First-principles data

crystal	symmetry	functional	calculated VBM–CBM gap [eV]
Cd3SSeTe	Imm2, #44	DFT-PBE	0.4